{"formula": "elpasolite K2NaScF6", "xc": "r²SCAN", "mass per unit volume [g/cm3]": 2.88, "E_hull (compound itself excluded from the hull) [meV per atom]": -27, "atomisation energy per atom [eV atom⁻¹]": 4.79}
{"formula": "Ca3Tb2Si3O12", "sg": "Ia-3d", "xc": "r²SCAN", "static εr": 13}
{"formula": "RaSrHf2O6", "sg": "Cmcm", "xc": "GGA-PBEsol", "volume [Å3/atom]": 14}
{"formula": "Li3(OH)2I", "sg": "Pmmn", "xc": "DD-r2SCANH with spin-orbit coupling", "bandgap difference (lowest direct − fundamental, DD-r2SCANH) [eV]": 0.00}
{"formula": "BaMgB2O5", "sg": "C2", "xc": "r2SCAN+rVV10", "net magnetization [μB per atom]": 0.0}
{"formula": "Ta2NSe2", "sg": "P-3m1", "xc": "optB86b-vdW", "E_form [eV atom⁻¹]": -0.9}
{"formula": "YRu2Si2", "sg": "I4/mmm", "xc": "r²SCAN", "mass per unit volume [g/cm3]": 6.97, "E_hull (compound itself excluded from the hull) [meV per atom]": -170, "atomisation energy per atom [eV atom⁻¹]": 6.18, "DOS at the Fermi level [per eV per atom]": 0.43}
{"formula": "In2Sn2Te3", "sg": "R-3m", "xc": "r2SCAN+rVV10", "volume [Å3/atom]": 31}
{"formula": "In2O2(CO3)", "sg": "P1", "xc": "HSE", "calculated smallest direct gap [eV]": 3.63, "mass per unit volume [g/cm3]": 5.25, "E_hull (compound itself excluded from the hull) [meV per atom]": 30}
{"formula": "tetragonal double perovskite Sr2CdWO6", "sg": "I4/m", "xc": "a calculation of effective masses (r2SCAN on HSE06's structure, without spin-orbit coupling)", "minimum eigenvalue of the hole effective-mass tensor [mₑ]": 2.64, "mh* along the heaviest direction [mₑ]": 36.58, "energy separation to the next band at the valence band maximum [eV]": 0.39, "closest approach in energy of the next band to the lowest conduction band in the vicinity of the CBM [eV]": 0.19, "closest approach in energy of the top valence band to the next lower band around the VBM [eV]": 0.09}
{"formula": "Pd2Ga3", "sg": "P-3m1", "xc": "r²SCAN", "r2SCAN resistivity of a square wire of width 8 nm at room temperature [μΩ cm]": 28.8}
{"formula": "NaAuTe", "sg": "Pmma", "xc": "r2SCAN, of the electrons alone, at long wavelengths", "optical anisotropy Δn": 1.160}
{"formula": "ZrRuSi", "sg": "P-62m", "xc": "r2SCAN, from the Fermi surface", "mean intraband plasma frequency [eV]": 4.06}
{"formula": "Na7Te2F3", "sg": "P4/mmm", "xc": "r²SCAN", "net magnetization [μB per atom]": 0.0}
{"formula": "TaIr2B2", "sg": "Cc", "xc": "r2SCAN, from the Fermi surface", "mean intraband plasma frequency [eV]": 2.58}
{"formula": "Ca4GeS5", "sg": "P21/m", "xc": "r2SCAN+rVV10", "effective mass of electrons [mₑ]": 0.43}
{"formula": "Ti2NbSi", "sg": "I-4", "xc": "r²SCAN", "E_form [eV atom⁻¹]": -0.5}
{"formula": "Pd3Ge", "sg": "Pbam", "xc": "r²SCAN", "volume [Å3/atom]": 16}
{"formula": "Y4Ni2Zn3", "sg": "P2/m", "xc": "r²SCAN", "mass per unit volume [g/cm3]": 6.01, "E_hull (compound itself excluded from the hull) [meV per atom]": 28, "atomisation energy per atom [eV atom⁻¹]": 3.74, "DOS at the Fermi level [per eV per atom]": 0.63}
{"formula": "LaBi2Te2I5", "sg": "Pm", "xc": "r2SCAN with spin-orbit coupling", "valence-band-edge spin splitting calculated with r²SCAN [meV]": 153, "CB-edge spin splitting Δc from r2SCAN [meV]": 214, "CBM Rashba splitting parameter calculated with r²SCAN [eV Å]": 2.01, "uniaxial spin fraction at the CB edge (r2SCAN) [%]": 52, "overall single-axis fraction of the CBM spin texture (r2SCAN) [%]": 51}
{"formula": "SrTa2N4", "sg": "Cmcm", "xc": "r²SCAN", "volume [Å3/atom]": 13}
{"formula": "Pt5P2", "sg": "C2/c", "xc": "r²SCAN", "E_form [eV atom⁻¹]": -0.4}
{"formula": "LiMgAgSn", "sg": "F-43m", "xc": "r²SCAN", "mass per unit volume [g/cm3]": 5.56, "atomisation energy per atom [eV atom⁻¹]": 2.56, "DOS at the Fermi level [per eV per atom]": 0.128}
{"formula": "BaIrBi", "sg": "P213", "xc": "r²SCAN", "volume [Å3/atom]": 31}
{"formula": "Ca2GeAsCl5", "sg": "P3m1", "xc": "r2SCAN+rVV10", "closest approach in energy of the next band to the lowest conduction band in the vicinity of the CBM [eV]": 2.71, "closest approach in energy of the top valence band to the next lower band around the VBM [eV]": 0.00, "average in-plane me* [mₑ]": 0.10}
{"formula": "KSrAu2Sb2", "sg": "P-6m2", "xc": "GGA-PBEsol", "electrical resistivity due to phonon scattering at room temperature along the least resistive direction [μΩ cm]": 22.73, "resistivity anisotropy ρ_max/ρ_min": 8.40, "phonon-limited electrical resistivity at 77 K from the Ziman formula [μΩ cm]": 7.12, "phonon-limited TCR at room temperature [% per K]": 0.34, "electron momentum relaxation time at room temperature (Drude model) [fs]": 11.8, "plasma frequency (PBEsol) [eV]": 3.59}
{"formula": "Y2RhAg", "sg": "P4/mmm", "xc": "GGA-PBEsol", "λ × mean-squared phonon energy [meV²]": 52, "Allen–Dynes logarithmic average frequency [meV]": 10.0}
{"formula": "Os2TiAl", "sg": "Fm-3m", "xc": "r²SCAN", "ρ(300 K) [μΩ cm]": 17}
{"formula": "HgBi2Po2Te2", "sg": "R-3m", "xc": "optB88-vdW", "mass per unit volume [g/cm3]": 8.87, "DOS at the Fermi level [per eV per atom]": 0.07}
{"formula": "Lu2HgO2Br4", "sg": "C2/m", "xc": "HSE", "calculated smallest direct gap [eV]": 4.11}
{"formula": "SrLaPt2Sb2", "sg": "P63/mmc", "xc": "r²SCAN", "E_form [eV atom⁻¹]": -1.2}
{"formula": "Hf3HgB4", "sg": "R-3m", "xc": "r²SCAN", "E_form [eV atom⁻¹]": -0.8}